- carbon (No. 227), C primary knock-on atom (PKA), primary knock-on atom with 4 bonds to C, given 42.8 eV of kinetic energy along [-1 -0.32 -0.49], 54° from head-on with a bonded neighbor, aimed 0.4 Å wide of the C atom 2.9 Å ahead, one 184-atom simulation at 0 K: HSE06 on r²SCAN geometries (remark: not checked against measurements; run without spin, though a magnetic state lies lower) total formation energy of the relaxed residual defects 21.40 eV
- bare Rh(111) surface, surface Rh atom (bonded to 9 Rh, and to O of the adsorbate; 0.1 Å above the adsorbate-free surface's top heavy atom) beside intact adsorbed EtCOOH, adsorption density 1.01 nm⁻²: r²SCAN+rVV10 shortest Rh–Rh bond 2.70 Å, maximum bond distance r_max(Rh–Rh) 2.71 Å, d(Rh–O_ads) 2.11 Å